## tetragonal Mn₃Co (space group P4/mmm)
LDA (VWN) results
remark: doubtful
net moment: 1.43 μB/atom

## tetragonal Pb₂ZrRuO₆ (space group P4/mmm)
DFT-PBEsol results
net moment: 0.13 μB/atom

## monoclinic NaMgMnF₆ (space group C2/c)
PBE+U results
net moment: 0.44 μB/atom

## rhombohedral InVO₃ (space group R3c), -3.6% [0001] uniaxial strain
revPBE results
net moment: 0.39 μB/atom

## RuCoNi (space group C2/m)
DFT-PBEsol results
remark: doubtful: two programs disagree under PBEsol
net moment: 0.57 μB/atom

## hexagonal Fe₃Ge₂ (space group P6̄m2)
DFT-r2SCAN results
net moment: 1.40 μB/atom
measured: Fe1.5Ge (alloy, Ni2In type, P63/mmc): saturation moment per atom = 0.84 μB

## cubic KMnH₃ (space group Pm3̄m)
DFT-r2SCAN results
net moment: 0.00 μB/atom

## rhombohedral Ba₃NiRhO₆ (space group R3̄c)
DFT-r2SCAN results
net moment: 0.09 μB/atom

## monoclinic MnFe₂PdNi₂ (space group Cm), +2.4% biaxial strain parallel to (001)
DFT-PBEsol results
net moment: 1.71 μB/atom

## orthorhombic FePtPdNi (space group Pmmm)
DFT (LDA) results
net moment: 1.15 μB/atom

## orthorhombic MnFePtNi (space group Pmmm), biaxially strained by +3% in the (010) plane, cell otherwise fixed
DFT-PBE results
remark: not the ground state
net moment: 1.59 μB/atom

## trigonal TaCrMoC₃ (space group P3m1), +1% biaxial strain parallel to (0001)
DFT-PBEsol results
net moment: 0.27 μB/atom

## KFeSSe (space group Cc), +3.6% biaxial strain in the (001) plane
DFT-r2SCAN results
remark: not the ground state
net moment: 0.75 μB/atom

## tetragonal Co₂NiAl (space group I4/mmm)
rSCAN results
net moment: 0.91 μB/atom

## calcite-type NiCO₃, +0.5% biaxial strain parallel to (0001)
DFT-PBE results
net moment: 0.00 μB/atom

## tetragonal Fe₂Pt₂Ni (space group I4mm), constrained to the Fe₂Co₂Ni lattice
DFT-PBEsol results
net moment: 0.93 μB/atom